Crystal & Symmetry & Theory & Volume [Å³/atom] \\
\hline
CdBi$_{2}$ & Pnnm & r2SCAN & 31.2 \\